Calculated properties

Q: What does r2SCAN ΔSCF give for an O atom (neighbours Ga at 1.93 Å (which has 4 O), Zn at 1.94 Å (3 O), Zn at 2.00 Å (4 O), Zn at 2.16 Å (4 O); 2.61 Å from the defect) at an O vacancy (charge +2; the missing O was bonded to 2 In and 2 Zn; nearest metals Zn at 2.3 Å, In at 2.5 Å, Zn at 2.6 Å, In at 3.1 Å and In at 3.3 Å) in amorphous In-Ga-Zn oxide (In:Ga:Zn = 4:2:3) (remark: not checked against measurements; a learned potential made the glass; without the cell's charged background, about 0.2 eV higher per unit of positive charge)?
A: The XPS chemical shift ΔEb of the O 1s level relative to its mean in the defect-free film is 0.62 eV.

Task: estimate the HSE06 ΔSCF result for an O atom (bonded to 3 Hf at 2.04 to 2.21 Å; 1.8 Å into the amorphous HfO2 from the interface) in a stack of a-HfO2 on a-InGaZn4O7 (remark: atoms' shifts narrowly missed their lab check; one small model of the interface; includes this model's interface dipole).
Answer: O 1s core-electron binding energy shift (ΔCEBE), with the a-InGaZn4O7 interior average set to zero -0.48 eV

Q: What does LAK ΔSCF on r2SCAN geometries give for an O atom (neighbours Ga at 1.93 Å (which has 4 O), Ga at 1.96 Å (4 O), Zn at 2.14 Å (4 O), In at 2.41 Å (5 O); 3.15 Å from the defect) at an O vacancy holding two H (charge 0; as two H on metals; the missing O was bonded to 2 In and 2 Zn; nearest metals Zn at 2.1 Å, In at 2.2 Å, Zn at 2.6 Å, In at 3.2 Å and Ga at 3.4 Å) in low-density a-InGaZnO4 model with ρ = 5.24 g·cm⁻³ (remark: not checked against measurements; a learned potential made the glass; includes a lasting rearrangement of the glass)?
A: The XPS chemical shift ΔEb of the O 1s level relative to its mean in the defect-free film is 0.85 eV.

Task: estimate the r2SCAN ΔSCF on HSE06 geometries result for an O atom (bonded to 3 Zr at 2.03 to 2.12 Å; 5.6 Å into the amorphous Hf0.5Zr0.5O2 from the interface) in a stack of a-Hf0.5Zr0.5O2 on a-SiO2 (remark: atoms' shifts narrowly missed their lab check; one small model of the interface).
Answer: O 1s core-electron binding energy shift (ΔCEBE), with the a-Hf0.5Zr0.5O2 interior average set to zero -0.39 eV

Q: What does LAK ΔSCF on r2SCAN geometries give for an O atom (neighbours Ga at 1.87 Å (which has 4 O), Ga at 2.04 Å (6 O), In at 2.08 Å (5 O)) in amorphous In-Ga-Zn oxide (In:Ga:Zn = 1:4:1) (defect-free, quenched sample 2) (remark: not checked against measurements; a learned potential made the glass)?
A: The XPS chemical shift ΔEb of the O 1s level relative to its mean in the defect-free film is -0.18 eV.

Task: estimate the PBEsol ΔSCF on HSE06 geometries result for an O atom (bonded to 2 Hf at 1.92 to 2.01 Å with an angle of 138°; 2.6 Å into the amorphous HfO2 from the interface) in a stack of HfO2-covered, indium-terminated InAs(001) (remark: atoms' shifts narrowly missed their lab check; one small model of the interface).
Answer: O 1s core-electron binding energy shift (ΔCEBE), with the a-HfO2 interior average set to zero -0.81 eV, initial-state shift ΔEB of the O 1s level relative to its mean in the interior of the amorphous HfO2 -0.65 eV and screening contribution to the O 1s binding energy shift relative to the average in the amorphous HfO2 interior -0.16 eV

Task: estimate the r2SCAN ΔSCF result for interstitial aluminum in sapphire (Al2O3) (charge +3, atom: O with 5 Al at 1.85 to 2.15 Å, 1.9 Å from the defect) (remark: such values missed their lab check).
Answer: O 1s core-level shift relative to the perfect crystal 1.95 eV, initial-state component of the oxygen 1s XPS chemical shift, referenced to the defect-free host 2.09 eV and final-state relaxation contribution to the O 1s BE shift from the perfect-lattice value -0.14 eV

Q: What does r2SCAN ΔSCF give for the sodium interstitial in quartz (SiO2) (P3221) (charge +1, atom: O with 2 Si at 1.63 to 1.64 Å and 1 Na at 2.17 Å, 2.2 Å from the defect) (remark: such values missed their lab check)?
A: The O 1s core-level shift relative to the perfect crystal is 1.28 eV, the initial-state component of the oxygen 1s XPS chemical shift, referenced to the defect-free host is 1.31 eV and the final-state relaxation contribution to the O 1s BE shift from the perfect-lattice value is -0.03 eV.